First-principles data

Q: What does GGA-PBEsol give for a single F adatom on the W(211) surface?
A: The nearest W neighbor distance in the transition-state geometry of the most favorable hop is 1.90 Å, the vertical distance above the clean surface's outermost atom at the saddle of the minimum-barrier hop is 1.96 Å, the Bader charge at the transition state for the most favourable hop is -0.65 e and the magnitude of the Hirshfeld atomic spin population N↑ − N↓ of the adatom at the easiest hop's saddle point is 0.00 Bohr magnetons.